HSE06 gives orthorhombic CuZnTeI (space group I2_12_12_1) a computed direct band gap of 2.14 eV, a ρ of 5.47 g cm⁻³ and an energy above the lowest-energy combination of other phases of 42 meV per atom.
r2SCAN+rVV10 predicts that orthorhombic RbSn2F5 (space group Imm2) has a magnetization M of 0.00 Bohr magnetons per atom.
r2SCAN predicts that rhombohedral Rb3Cl2 (space group R-3m) has a minimum principal-axis plasma energy ħω_p,min of 0.03 eV, a fraction of incident solar radiation absorbed by a flat surface of 67 %, a plasmonic FOM (−Re ε/Im ε) at 633 nm of 0.00, a R(633 nm) of 16 %, a reflectance difference between polarizations at 633 nm of 46 points and an intermediate-to-maximum principal plasma frequency ratio of 1.
PBEsol gives Heusler YCu2In a phonon-limited temperature coefficient of resistivity α (300 K) of 0.35 % per K.
r2SCAN+rVV10 gives wurtzite-stannite Cu2ZnGeS4 (space group Pmn21) (remark: without LO-TO splitting) a highest-frequency Γ mode without LO–TO splitting of 391 1/cm.
r2SCAN+rVV10 gives rhombohedral NaNi2As2 (space group R-3) a mean atomic volume of 19.9 A^3/atom.
r2SCAN gives orthorhombic La3O4Br (space group Amm2) an E_form of -3.52 eV/atom.
r2SCAN gives tetragonal NdPaO4 (space group I4_1/amd) an E_form of -3.93 eV/atom.